Calculated properties

Q: What does PBEsol give for CsZnInBr₄Cl₂ (C2)?
A: The v_t (polycrystal) is 1.260 km/s and the θ_D^el is 129.5 K.

Q: What does CHGNet 0.3.0 (machine-learned potential) give for InAl₄AsSb₄ (R3m) (uniaxially strained by +1.5% along [11-20], zero transverse strain)?
A: The strain-induced change in total energy is 0.835 meV/atom and the stress along the uniaxial loading direction (positive for tension) is 0.658 GPa.

Q: What does r2SCAN give for ordered Sr₀.₂₅Ca₀.₇₅Sb₂ (Cm)?
A: The D(E) averaged from about 0.4 eV below to about 0.4 eV above E_F is 0.267 states/eV per atom, the Voigt–Reuss–Hill shear modulus is 20.85 GPa, the VRH Young's modulus is 52.28 GPa, the maximum phonon frequency at Γ (simulation cell) is 187.8 cm-1, the alloy formation enthalpy from the P21/m parent compounds SrSb₂ and CaSb₂ is 4.962 meV/atom and the isotropic Poisson ratio (VRH) is 0.254.

Q: What does GFN1-xTB (tight binding) give for Zr₃SSe₅ (P3m1) (1 GPa) (remark: doubtful: it relaxed to a cell whose proportions differ from the given one's by over 8%; without LO-TO splitting)?
A: The maximum zone-center phonon frequency (no LO-TO splitting) is 258 cm-1.

Q: What does PET-OMat-S (machine-learned potential) give for RbNaMg₂As₂ (P4mm)?
A: The formation energy is -0.62 eV/atom.

Q: What does LDA give for Sn2Ge2RuP4 (P1)?
A: The m_e* is 0.18 m0.

Task: estimate the PBEsol result for ScMnAu₄ (P4/mmm).
Answer: average volume per atom 17.0 Å³/atom

Q: What does PBEsol give for tetragonal HfO₂?
A: The theoretical band-gap energy is 4.64 eV.
As measured, HfO2 (monoclinic, P21/c) has a band gap of 5.7 eV.

Q: What does r2SCAN give for LuNbS₂O₂ (C2)?
A: The average volume per atom is 16.9 Å³/atom.

Q: What does r2SCAN give for Ca₂SbPtN₂ (Pmmm)?
A: The D(E) averaged from about 0.2 eV below to about 0.2 eV above E_F is 0.347 states/eV per atom, the intraband plasma frequency ω_p (isotropic average) is 4.831 eV and the mean ρ_0 × λ over crystal directions is 15.51 10⁻¹⁶ Ω m².

Q: What does PET-OMat-S (machine-learned potential) give for CuAu₇Ag₂ (C2)?
A: The v_t (polycrystal) is 1.042 km/s and the θ_D^el is 136.3 K.

Task: estimate the PET-MAD-S 1.6 (machine-learned potential) result for FrKI2 (R-3m).
Answer: Voigt–Reuss–Hill shear modulus 4.61 GPa, VRH Young's modulus 11.89 GPa, elastic modulus C11 13.25 GPa, elastic modulus C12 5.16 GPa, elastic modulus C13 8.08 GPa and elastic modulus C33 18.70 GPa